Calculated properties

Crystal & Case & Theory & Remark & Relative energy of the upright or heaped isomer with respect to the flat-lying isomer [eV] \\
\hline
Pd6 cluster adsorbed on clean NiAl(110) & unreacted with the surface & r2SCAN+rVV10 & this method missed its lab check; a larger cell may hold a lower, longer shape & 0.74 \\
Sn ad-cluster of 5 atoms on Ag(111) & unreacted with the surface & r2SCAN+rVV10 & this method missed its lab check & 0.72 \\
Co_2 cluster on the clean m-WO3(001) surface & unreacted with the surface & r2SCAN+rVV10 & this method missed its lab check; an atom lies within the surface & 0.15 \\
adsorbed Pd4 cluster on the basal plane of monolayer 1T-HfS2 & unreacted with the surface & r2SCAN+rVV10 & this method missed its lab check & 1.31 \\
Zn6 cluster adsorbed on clean GaN(10-10) & unreacted with the surface & DFT-PBEsol & the same calculation in r2SCAN+rVV10 missed its lab check; a larger cell may hold a lower, longer shape & 0.35 \\
Ta_3 on clean rutile TiO2(110) & unreacted with the surface & DFT-PBEsol & the same calculation in r2SCAN+rVV10 missed its lab check; rests on an intact structure that is metastable against reacting with the surface; depends on the slab's thickness & 1.31 \\
a 3-atom Sb cluster on bare CoSi2(111), ending in a Si-Co-Si trilayer & unreacted with the surface & r2SCAN+rVV10 & this method missed its lab check & 2.28 \\
a 6-atom In cluster on monolayer 1T-PtSe2 & unreacted with the surface & r2SCAN+rVV10 & this method missed its lab check & 0.44 \\
Fe5 cluster adsorbed on clean GaAs(110) & unreacted with the surface & r2SCAN+rVV10 & this method missed its lab check; a larger cell may hold a lower, longer shape; rests on an intact structure that is metastable against reacting with the surface; the heaped form may be barely stable, or a saddle; its magnetic state differs between methods; the flat form isn't level & -0.24 \\
Zn_n cluster (n = 6) on silylated α-cristobalite SiO2(101) (OSiMe3 coverage 2.4 nm⁻², OH coverage 2.4 nm⁻²) & unreacted with the surface & rev-vdW-DF2 & the same calculation in r2SCAN+rVV10 missed its lab check; may include a change of the surface itself; an atom lies within the surface; the flat form isn't level & -0.45 \\
In ad-cluster of 5 atoms on Rh(111) & unreacted with the surface & r2SCAN+rVV10 & this method missed its lab check; the program warned about an electronic state; the slab's magnetism may be an artefact & 1.20 \\
Mg ad-cluster of 4 atoms on Ta(110) & unreacted with the surface & DFT-PBEsol & the same calculation in r2SCAN+rVV10 missed its lab check; a larger cell may hold a lower, longer shape & 1.36 \\
a 3-atom Ag cluster on monolayer 1T-SnS2 & unreacted with the surface & rev-vdW-DF2 & the same calculation in r2SCAN+rVV10 missed its lab check & -0.39 \\
Sb_2 on single-layer MoSe2 & unreacted with the surface & r2SCAN+rVV10 & this method missed its lab check & 0.08 \\
graphene-supported W_5 cluster & unreacted with the surface & DFT-PBEsol & the same calculation in r2SCAN+rVV10 missed its lab check; the flat form isn't level & -2.61 \\
a 2-atom Zn cluster on Cu(111) & unreacted with the surface & DFT-PBEsol & the same calculation in r2SCAN+rVV10 missed its lab check & 0.86 \\
Sn_6 on 2D hexagonal BN (monolayer) & unreacted with the surface & RPA@PBEsol//r2SCAN+rVV10 & not checked against measurements; its convergence wasn't tested & -1.49 \\
Sb_n (n = 6) on O-precovered W(110) (½ ML O in threefold hollows, 2×1 periodicity) & unreacted with the surface & r2SCAN+rVV10 & this method missed its lab check; the flat form isn't level & 0.75 \\
In 4-mer on clean Ge(100) reconstructed p(2×2) with buckled dimers & unreacted with the surface & r2SCAN+rVV10 & this method missed its lab check; may include a change of the surface itself & 1.37 \\
a 4-atom Zn cluster on bare MgO(100) & unreacted with the surface & r2SCAN+rVV10 & this method missed its lab check & -0.42 \\
a 6-atom Sb cluster on Ir(111) & unreacted with the surface & r2SCAN+rVV10 & this method missed its lab check; a larger cell may hold a lower, longer shape; the program warned about an electronic state & 3.32 \\
Sb2 cluster adsorbed on clean TaC(100) & unreacted with the surface & RPBE & the same calculation in r2SCAN+rVV10 missed its lab check; the flat form may be barely stable, or a saddle & 1.14 \\
Bi_6 on single-layer WS2 & unreacted with the surface & DFT-PBEsol & the same calculation in r2SCAN+rVV10 missed its lab check & -2.28 \\
Zn4 cluster adsorbed on clean TiN(100) & unreacted with the surface & RPBE & the same calculation in r2SCAN+rVV10 missed its lab check; the program warned about an electronic state & -0.27 \\
Mg_3/β-Si3N4(10-10), NH2 density 4.5 nm⁻², NH density 4.5 nm⁻² & unreacted with the surface & DFT-PBEsol & the same calculation in r2SCAN+rVV10 missed its lab check; the flat form isn't level & 0.15 \\
a 5-atom Bi cluster on bare RuO2(110) & unreacted with the surface & DFT-PBEsol & the same calculation in r2SCAN+rVV10 missed its lab check; the slab's magnetism may be an artefact & 0.47 \\
manganese cluster (n = 5) on a bare theta-phase TaN(0001) substrate with an tantalum-terminated surface & unreacted with the surface & r2SCAN+rVV10 & this method missed its lab check; a larger cell may hold a lower, longer shape; the program warned about an electronic state; the slab's magnetism may be an artefact; the heaped form may be barely stable, or a saddle & 1.14 \\
Mn_2 on single-layer MoTe2 & unreacted with the surface & HSE06+D3(BJ)//r2SCAN+rVV10 & the same calculation in r2SCAN+rVV10 missed its lab check; an atom lies within the surface; rests on an intact structure that is metastable against reacting with the surface; its magnetic state differs between methods; the flat form isn't level & 1.83 \\
Zn ad-cluster of 2 atoms on Mo(110) & unreacted with the surface & RPBE & the same calculation in r2SCAN+rVV10 missed its lab check & 0.93 \\
Mn5 cluster adsorbed on clean ZrN(100) & unreacted with the surface & DFT-PBEsol & the same calculation in r2SCAN+rVV10 missed its lab check & -1.21 \\
adsorbed 4-atom In cluster on hydroxylated monoclinic-phase HfO2(-111) carrying 2.3 terminal and 2.3 bridging OH per nm² & unreacted with the surface & DFT-PBEsol & the same calculation in r2SCAN+rVV10 missed its lab check & -0.02 \\